Simulation summary

With r²SCAN+SOC, we obtain for Ag$_2$Sc$_2$HfS$_6$ (space group P-31m) a r2SCAN gap with the coupling of 1.23 eV.

With DFT-r2SCAN, we obtain for melilite-type Eu$_2$Be$_2$SiO$_7$ a mean electron mass of 12.00 m_e.